Computed values

(La, V) co-doped monoclinic HfO2 (P21/c) with 9.38% La and 9.38% V on the cation sites, stress-free, one quasi-random Hf26La3V3O64 cell / HSE / mean static relative permittivity at constant strain 22.7 / ε_min^S (static, smallest principal value) 17.6 / intermediate principal component of the static permittivity tensor (clamped) 23.5 / largest principal static dielectric constant at fixed strain 26.9
O2 adsorbed on bare Ge(111), with adatoms and rest atoms (2×2), coverage 0.60 per nm², intact / HSE06-D3//r²SCAN+rVV10 (remark: the same calculation in r2SCAN+rVV10 missed its lab check; at best metastable, as a reacted form is lower in r2SCAN+rVV10; a bond of the surface opens) / adsorption energy E_ads (negative = exothermic) -0.61 eV
wurtzite BeO (P63mc), interstitial As, charge +3, no free-carrier scattering, 1e20 defects/cm³, 300 K, relaxation-time approximation / HSE06 (partly with r²SCAN force constants) + T-matrix and Boltzmann transport (remark: the same calculation in r2SCAN missed its lab check on dopants that give free carriers; the defect's scattering is probably a little low) / phonon frequency at 50% cumulative lattice thermal conductivity 8.2 THz / Λph at 50% cumulative κph 26 nm
bare Cu(100) surface, N atom (in NH2; bonded to 2 H, and to 2 Cu of the surface) of the adsorbed product of the step NH3 → NH2* + H* (NH3 dissociates at a bond to H), coverage 0.99 per nm² / RPBE ΔSCF on r²SCAN+rVV10 geometries (remark: not checked against measurements; the product may have lower forms) / work-function-corrected N 1s binding energy shift vs. N with 3 bonded H neighbours in NH3 vapour (Φ of the adsorbate-free surface added) -3.53 eV